Calculated properties

Within DFT-HSE06, Al3BS6 in #1 is found to have a computed band gap of 3.91 eV.
Within r²SCAN+D4, HfTi2Se2S4 in #8 (gap: HSE06, wavelength: 1350, thickness: 500) is found to have a computed Kane energy of the transition across the least direct gap of 0.10 eV.
Within r²SCAN+rVV10, FeGa4As4Se in #8 is found to have a largest atomic moment of 3.23 μB, a magnetisation of 0.00 T and a lead of parallel spins over the best other order of -97.6 meV per magnetic atom.
Within DFT-HSE06, CsSnCl3 in R3c is found to have a computed band gap of 3.44 eV. In the lab, CsSnCl3 (phase not stated) shows an optical gap of 2.88 eV (optical transmission).
Within G0W0 with spin-orbit coupling, PbTeO3 in #14 is found to have a computed band gap of 4.10 eV.
Cs2Mg3W4O16 in #122 was studied in DFT-r2SCAN, where its net magnetic moment equals 0.00 μB/atom.
CaPdBN in #129 was studied in DFT-r2SCAN, where its volume equals 13.5 Å³/atom.
Within r²SCAN, on the structure from HSE06, of the electrons alone, at long wavelengths, LiHgCO3 in #2 is found to have a refractive index in r2SCAN of 1.810 and a birefringence in r2SCAN of 0.271.
CePdZnIn in F-43m was studied in DFT-PBE, where its net magnetic moment equals 0.00 μB/atom.
Within DFT-r2SCAN, ThSn2 in #63 is found to have a density of 9.08 g/cm³, an energy above competing phases of -52 meV/atom, a cohesive energy of 4.70 eV/atom and a states at Fermi level of 0.33 per eV per atom.
Na2O2 in #88 was studied in r²SCAN+rVV10, where its net magnetic moment equals 0.00 μB/atom.
MgCoAs in #129 was studied in DFT-r2SCAN, where its net magnetic moment equals 0.00 μB/atom.